Simulation summary

pristine α-Al₂O₃(11̄02), surface Al atom (bonded to 5 O, and to Cl of the adsorbate; 0.3 Å below the adsorbate-free surface's top heavy atom) beside intact adsorbed HfCl4, surface coverage 0.82 nm⁻²; PBEsol ΔSCF on r2SCAN+rVV10 geometries (remark: its lab check passed, but had no case like this; its calibration, in a metal, may not carry over); Al 2p3/2 core ionization energy (relative to the vacuum level of the surface with no adsorbate, calibrated using one experimental peak): 79.37 eV